Computed values

[vdW-DF-C09] Ga3AlN2P2 [P3m1], +1.5% uniaxial strain along [11-20]: density of states within about 0.2 eV of the Fermi level = 0.084 states/eV per atom
[r2SCAN+rVV10] Sn2SSeTe2 [P3m1, No. 156], +2% biaxial strain in the (0001) plane: density of states within about 0.2 eV of the Fermi level = 0.209 states/eV per atom, energy relative to the unstrained cell = 6.707 meV/atom, mean in-plane stress, positive in tension = 1.811 GPa
[DFT-r2SCAN] Cu2NiMo [P4mm, No. 99]: density of states within about 0.2 eV of the Fermi level = 0.663 states/eV per atom, mean Fermi velocity = 3.725 10⁵ m/s
[r2SCAN+rVV10] InTa2 [I4/mmm, No. 139]: density of states within about 0.2 eV of the Fermi level = 0.660 states/eV per atom, mean Fermi velocity = 4.263 10⁵ m/s